Simulation summary

We ran GGA-PBEsol on a neutral In-on-Ga antisite defect (site 1 of 2) in monoclinic indium gallium aluminum arsenide (InGa2AlAs4) (Pm) (32-site supercell) and found that its computed maximum gap around the Fermi energy is 0.240 eV and its computed gap between the highest occupied and lowest unoccupied levels is 0.240 eV.
When trigonal sodium chromium selenide (NaCrSe2) (P-3m1) is calculated with DD-RSH-CAM, the computed maximum gap around the Fermi energy is 1.652 eV, the computed gap between the highest occupied and lowest unoccupied levels is 1.652 eV and the highest spin moment of any atom is 3.212 μ_B. Measurements on NaCrSe2 (R-3m) find an ordered moment of 2.36 μB (for Cr, powder neutron diffraction).
When a Cl-for-F substitution (site 4 of 6) in triclinic magnesium bismuth fluoride (MgBi2F12) (P-1) (on 1 of 24 sublattice sites) is calculated with GW (G0W0@r2SCAN) (remark: doubtful), the computed maximum gap around the Fermi energy is 5.090 eV.
We ran r2SCANh on a neutral Zn interstitial in Zn6SSe2Te3 (Cm) (24-atom cell) and found that its computed maximum gap around the Fermi energy is 1.032 eV and its computed gap between the highest occupied and lowest unoccupied levels is 1.032 eV.